Ga2Ti7O6 (C2/m), (20-1) surface | DFT (r2SCAN) | molecular NH3 adsorption energy (DFT, r2SCAN): -1.04 eV
TiNb2C2 (Fddd), (013) surface | DFT (r2SCAN) | molecular NH3 adsorption energy (DFT, r2SCAN): -1.03 eV
ZrNi2Si2 (I4/mmm), (103) surface | DFT (r2SCAN) | molecular NH3 adsorption energy (DFT, r2SCAN): -1.12 eV
TiCoSi (Pnma), (101) surface | DFT (r2SCAN) | molecular NH3 adsorption energy (DFT, r2SCAN): -1.28 eV